## Mg4MnTaN6 (Fdd2)
r²SCAN results
average volume per atom: 9.9 Å³ per atom

## Ga3O3(PO4) (R3m), (01-11) slab
r²SCAN results
surface formation energy: 1.47 J/m^2

## bixbyite thulium sesquioxide
r²SCAN results
bulk modulus: 166 GPa
lab value: bulk modulus 129.37 GPa (Mn2O3 type, polycrystal, 293 K, isothermal, 96% dense, resonance)

## Gd16Si7O36(AsO4) (P1)
r²SCAN results
crystal density: 6.82 g/cm^3